{"compound": "Cu4Cd2SnSiS2Se6", "space_group": "Cm", "system": "+3% uniaxial strain along [001], other dimensions held", "method": "HSE06", "calculated minimum direct band gap [eV]": 1.120, "ΔE vs. the undeformed cell [meV per atom]": 6.152, "uniaxial stress (tension positive) [GPa]": 2.949}
{"compound": "Pb2HgSnTe4 (lead mercury tin telluride)", "space_group": "P2/m", "method": "SevenNet-l3i5 (machine-learned potential)", "incompressibility [GPa]": 38}
{"compound": "Sb2Ga3P4As", "space_group": "R3m", "method": "r2SCAN", "E_form [eV per atom]": -0.13}
{"compound": "magnesium cyanamide", "space_group": "R-3m", "system": "uniaxial [0001] strain of -3%", "method": "B3LYP", "calculated minimum direct band gap [eV]": 6.152}
{"compound": "GaAl4N2As3", "space_group": "I-4m2", "method": "r2SCAN", "G_Hill [GPa]": 58.69, "isotropic Young's modulus in the Voigt–Reuss–Hill (VRH) scheme [GPa]": 148.6, "elastic stiffness constant C11 [GPa]": 195.9, "elastic stiffness constant C12 [GPa]": 60.49, "elastic stiffness constant C13 [GPa]": 80.39, "elastic stiffness constant C33 [GPa]": 129.3}
{"compound": "uranium trialuminide", "space_group": "Pm-3m", "method": "LDA", "remark": "not the ground state", "DOS near EF (about ±0.2 eV) [states/eV per atom]": 1.556, "spin polarization P close to the Fermi level [%]": 31.35, "largest local magnetic moment (spin contribution) [μB]": 1.650}
{"compound": "intermetallic Ti2MoAl", "space_group": "P4/mmm", "method": "mBEEF", "volume per atom [A^3/atom]": 15.8}
{"compound": "MgC2", "space_group": "P42/mnm", "system": "+0.75% biaxial strain in the (110) plane", "method": "HSE06", "strain component in the direction normal to (110) [%]": -0.206}
{"compound": "germanium diselenide", "space_group": "Pa-3", "method": "rev-vdW-DF2", "DOS near EF (about ±0.4 eV) [states/eV per atom]": 0.372, "G_Hill [GPa]": 8.38, "isotropic Young's modulus in the Voigt–Reuss–Hill (VRH) scheme [GPa]": 23.66, "total energy with respect to the P41212 structure [meV per atom]": 60.05, "Poisson's ratio (Voigt–Reuss–Hill average)": 0.411, "polycrystalline longitudinal sound velocity [km s⁻¹]": 3.310, "expt.": "GeSe2 (amorphous): shear modulus = 10 GPa, Young's modulus = 27.5 GPa"}
{"compound": "In4AlN3As2", "space_group": "Cm", "method": "PET-OMAD-S (machine-learned potential)", "volume per atom [A^3/atom]": 18.4}
{"compound": "LaFePdSb2 (lanthanum iron palladium antimonide)", "space_group": "P4/nmm", "method": "LDA", "calculated band gap Eg [eV]": 0.00}
{"compound": "RhPt3", "space_group": "P4/nmm", "method": "PBEsol+DMFT", "long-time d-shell moment in the paramagnet (maximum over sites) [μB]": 0.191, "largest instantaneous d-shell moment m_inst [μB]": 1.293, "quasiparticle mass enhancement": 1.075}
{"compound": "GePbC", "space_group": "P-3m1", "method": "rev-vdW-DF2", "DOS near EF (about ±0.2 eV) [states/eV per atom]": 0.190}
{"compound": "intermetallic FeIr3", "space_group": "Pm-3m", "system": "uniaxial [001] strain of -1.6%", "method": "PBEsol+SOC", "magnetization M [Bohr magnetons per atom]": 0.00}
{"compound": "intermetallic Zr3Ir2Cu", "space_group": "Cmmm", "system": "uniaxial [001] strain of -1.5%", "method": "PET-OMAD-S (machine-learned potential)", "ΔE vs. the undeformed cell [meV per atom]": 0.768, "uniaxial stress (tension positive) [GPa]": -0.865}
{"compound": "Ba5Sb2OSe", "space_group": "P4/mmm", "method": "MS-B86bl", "E_form [eV per atom]": -1.64}